First-principles data

Task: estimate the DFT-PBEsol result for Hg3SnS4 in Pm-3m (on the lattice of Pb3SnS4).
Answer: average nearest-neighbor distance 2.933 Å and mean bond length between the Hg site and its 6 nearest neighbours 2.933 Å